Calculated properties

Formula & Case & Functional & Remark & Shortest Br(adsorbate)–Hf(surface) bond length [Å] & Longest Br–Hf bond length to the surface [Å] & Height relative to the topmost heavy atom of the surface before adsorption [Å] \\
\hline
bare monoclinic HfO2(-111) & Br atom (bonded to 2 Hf of the surface) of reacted SiBr4 (split into Br3Si (on Hf and O) and Br (on Hf)), coverage 0.76 per nm² & r2SCAN+rVV10 & other products may be lower & 2.69 & 3.27 & 1.1 \\